Simulation summary

DFT (LDA) gives a freestanding sheet of BiSbS3 (+0.75% in-plane uniaxial strain perpendicular to the shortest lattice vector) a strain energy Es of 0.353 meV atom⁻¹ and a uniaxial stress as force per unit width (positive for tension) of 0.572 N/m.

PET-OMAD-S (machine-learned potential) gives Hf4Sn2SiGeO16 [P-4m2, No. 115] (uniaxially strained by -1% along [100]) (remark: doubtful: the cells may differ in a second way, such as a distortion that only some of them made, so their differences needn't come from the stated change) a strain energy Es of 0.211 meV atom⁻¹ and a uniaxial stress (+ tensile, − compressive) of -1.923 GPa.

DFT-PBEsol gives β′-MoO3 (+1% biaxial strain in (001), no Poisson relaxation) a strain energy Es of 0.758 meV atom⁻¹ and a direction-averaged in-plane stress σip (positive for tension) of 0.905 GPa.

DFT-PBE gives Sc5Al2N7 [R-3m] (+1.5% biaxial strain in the (0001) plane, other dimensions held) a strain energy Es of 7.457 meV atom⁻¹ and a direction-averaged in-plane stress σip (positive for tension) of 7.510 GPa.

MACE-MPA-0 (machine-learned potential) gives the titanium tungsten telluride TiWTe8 [P422, No. 89] (+2.4% biaxial strain in (001), no Poisson relaxation) a strain energy Es of 9.656 meV atom⁻¹ and a direction-averaged in-plane stress σip (positive for tension) of 1.991 GPa.

SevenNet-0 (machine-learned potential) predicts that Si4Ge3C [P-43m, No. 215] (uniaxially strained by +2% along [111]) has a strain energy Es of 2.069 meV atom⁻¹ and a uniaxial stress (+ tensile, − compressive) of 1.816 GPa.

PET-OMat-S (machine-learned potential) predicts that the lutetium osmium silicide LuOs2Si2 [I4/mmm, No. 139] (+1.5% isotropic strain within the (100) plane) has a strain energy Es of 6.750 meV atom⁻¹ and a direction-averaged in-plane stress σip (positive for tension) of 4.310 GPa.

DFT-PBE predicts that TiPt3Si4 [Pm] (-1.5% biaxial strain in the (001) plane) has a strain energy Es of 5.069 meV atom⁻¹ and a direction-averaged in-plane stress σip (positive for tension) of -3.581 GPa.